{"formula": "K3CaY3Sc6Ni6Bi8Se3", "sg": "P3m1", "xc": "DFT-r2SCAN", "energy of formation [eV per atom]": -1.0}